DFT results

According to PBEsol, the band of the O-H stretch of OH bonded to Ga and In (one mode per cell) at the reacting site before the step O-H* + MoO2Cl2 → O-MoO2Cl* + HCl on amorphous InGaZnO4 surface with 6.9 OH groups per nm² (cell covering 1.2 square nanometres) (remark: not checked against measurements; one small patch, and a learned potential made the glass; rough, from few k-points) has an infrared intensity per cell, sum of the two in-plane polarizations of 37 km/mol.
At the rev-vdW-DF2 level, the band of the Hf-C stretch of CH bonded to two C and Hf (mixed with the skeletal bend at CH bonded to two C and Hf; 2 modes per cell) at the reacting site after the step O-H* + HfCp2Me2 → O-Hf(C5H5)2Me* + CH4 on low-cristobalite SiO2(101) (single-silanol coverage: 4.9 nm⁻²) (cell covering 1.6 square nanometres) (remark: not checked against measurements; the product may have lower forms; less sure, as it couples to atoms that were held) shows an integrated IR absorption intensity per cell, polarised along the surface normal of 1.7 km/mol.
According to rev-vdW-DF2, the band of the rock of NH2 bonded to Si (the 3rd highest in wavenumber of 3 such; one mode per cell) at the reacting site after the step N-HfCl(NH2)2* + NH3 → N-Hf(NH2)3* + HCl (earlier: HfCl4 binds at N-H and loses Cl as HCl, then NH3 replaces the grafted group's Cl with NH2, releasing HCl (twice)) on (0001) face of beta-Si3N4 carrying 6.0 NH2 sites and 6.0 NH sites per nm² (cell covering 1.5 square nanometres) (remark: not checked against measurements; the product may have lower forms; less sure, as it couples to atoms that were held) has an integrated IR absorption intensity per cell, polarised along the surface normal of 0.8 km/mol.
At the PBEsol level, the band of the C-C stretch of CH bonded to two C and Ir (mixed with the bend of CH bonded to two C and Ir; the 2nd highest in wavenumber of 3 such; one mode per cell) at the reacting site after the step RuCp2 → Ru(C5H5)* + C5H5* on Ir(111) (clean) (cell covering 1.0 square nanometres) (remark: not checked against measurements; the product may have lower forms) shows an integrated IR absorption intensity per cell, polarised along the surface normal of 0.0 km/mol.
At the rev-vdW-DF2 level, the band of the Si-H stretch of SiH bonded to B, C and two Si (one mode per cell) at the reacting site after the step BH3(g) → BH2* + H* (at the two atoms of one dimer (bare Si and bare C)) on bare silicon (001) surface with a 2×1 reconstruction (cell covering 2.4 square nanometres) (remark: not checked against measurements; the product may have lower forms) shows an integrated IR absorption intensity per cell, polarised along the surface normal of 11 km/mol.
According to rev-vdW-DF2, the band of the antisymmetric In-C stretch of CH3 bonded to In (one mode per cell) at the reacting site after the step InMe3 → InMe2* + Me* on Ru(0001) with 0.25 ML of O in hcp hollows, (2×2) (cell covering 1.0 square nanometres) (remark: not checked against measurements; the product may have lower forms) has an integrated IR absorption intensity per cell, polarised along the surface normal of 0.0 km/mol.
According to rev-vdW-DF2, the band of the antisymmetric Hf-O stretch of O bonded to three Hf (mixed with the antisymmetric Hf-O stretch of O bonded to two Hf; the highest in wavenumber of 3 such; one mode per cell) at the reacting site after the step O-H* + (O)2HfCl2* → (O)3HfCl* + HCl (earlier: HfCl4 binds at O-H and loses Cl as HCl, then the grafted group loses Cl as HCl to another O-H; one surface proton had also moved) on hydroxylated monoclinic HfO2(001), with 7.6 bridging OH per nm² (1.1 nm² cell) (remark: not checked against measurements; the product may have lower forms) has an integrated IR absorption intensity per cell, polarised along the surface normal of 110 km/mol.
At the rev-vdW-DF2 level, the band of the O-H stretch of hydrogen-bonded OH bonded to two Al and Ru (the lower in wavenumber of 2 such; one mode per cell) at the reacting site after the step O-H* + Ru(EtCp)2 → O-Ru(EtCp)* + EtCpH on hydroxylated α-Al2O3(0001) slab bearing 15.3 bridging OH per square nanometer of surface (cell covering 1.4 square nanometres) (remark: not checked against measurements; the product may have lower forms) shows an integrated IR absorption intensity per cell, polarised along the surface normal of 9.7 km/mol.